Compound	Space group	System	Theory	Result
tin disulfide	R3̄m, No. 166	(0001)-plane biaxial strain: +1.6%	PET-MAD-S 1.6+D3(BJ) (machine-learned potential)	lowest optical phonon at the zone centre (negative if imaginary) 25.24 cm⁻¹
Sc2MgZn	P4/mmm	-	WC	density of states within about 0.2 eV of the Fermi level 1.061 states/eV per atom